First-principles data

La3ZrPd12 in P4/mmm, No. 123 was studied in DFT-r2SCAN, where its mean interband ε2 from 800 to 2500 nm equals 5.3.

ScTaIr2 in Pm was studied in DFT-r2SCAN, where its mean interband ε2 from 800 to 2500 nm equals 37.